{"compound": "4H-SiC", "space_group": "P63mc", "system": "As on Si's site next to interstitial O", "method": "HSE06", "remark": "shallow levels aren't counted", "highest thermodynamically stable charge state [e]": 1, "minimum stable defect charge q [e]": -1}
{"compound": "α-GaN", "system": "vacancy–Al defect pair (V_N–Al_Ga)", "method": "HSE06", "remark": "shallow levels aren't counted", "highest thermodynamically stable charge state [e]": 3, "minimum stable defect charge q [e]": 0}
{"compound": "monoclinic HfO2", "system": "O–Si defect pair (O_i–Si_Hf)", "method": "HSE06", "remark": "shallow levels aren't counted", "highest thermodynamically stable charge state [e]": 2}
{"compound": "monoclinic ZrO2", "system": "H–La defect pair (H_i–La_Zr)", "method": "HSE06", "remark": "the host may rearrange around La_Zr–H_i(+2); shallow levels aren't counted", "highest thermodynamically stable charge state [e]": 2}
{"compound": "diamond cubic Si", "space_group": "Fd-3m", "system": "As on Si's site next to As on Si's site", "method": "HSE06", "remark": "shallow levels aren't counted", "highest thermodynamically stable charge state [e]": 2, "minimum stable defect charge q [e]": 0}